compound; system; method; result
SiCl3CH3 adsorbed on tetragonal MoSi2(110) with mixed Mo/Si termination; -; rev-vdW-DF2; "shortest bond from adsorbate Si to surface Si 2.42 Å; shortest bond from adsorbate Cl to surface Mo 2.56 Å; C-H bond length within the adsorbate 1.10 Å; C-Si bond length within the adsorbate 1.88 Å; longest Si-Cl bond length within the adsorbate 2.38 Å"
SiH2CH3 adsorbed on Ni/Si-terminated NiSi(111) precovered with 1.9 acac per nm²; 1.54 nm² cell, acac: acetylacetonate; rev-vdW-DF2; "shortest bond from adsorbate Si to surface Si 2.30 Å; shortest bond from adsorbate Si to surface Ni 2.60 Å; shortest bond from adsorbate H to surface Ni 1.70 Å; C-H bond length within the adsorbate 1.10 Å; C-Si bond length within the adsorbate 1.88 Å; longest Si-H bond length within the adsorbate 1.60 Å"